DFT results

Compound & Case & Functional & Result \\
\hline
[Co(C2H8N2)3]2+ (solvent: water) & octahedral, quartet, ligand bound by 6 amine N; ligand, in any protonation state: ethylenediamine & B3LYP-D4/C-PCM with no outer waters & N–H bond length for the most positively charged H 1.022 Å; zero-point vibrational energy 903.1 kJ mol⁻¹; number of atoms coordinated to Co 6 \\
[Cu(C2H4NO2)3]⁻ anion in water & distorted square pyramidal, doublet, ligand bound by 3 amine N and 2 carboxyl O; ligand, in any protonation state: glycinate & B3LYP-D4/C-PCM with no outer waters & N–H bond length for the most positively charged H 1.022 Å; zero-point vibrational energy 553.3 kJ mol⁻¹; number of atoms coordinated to Cu 5 \\